Compound & Symmetry & Functional & Electron effective mass m* [mₑ] \\
\hline
H$_4$Rb$_4$SSe$_2$Te & Cm & DFT (r2SCAN) & 0.39 \\